First-principles data

Formula  Symmetry  System  Method  Atomic volume [Å^3/atom]
NaAg3ZrSe4  P-43m  (111) biaxial strain, ε = +1%  PBEsol  27.0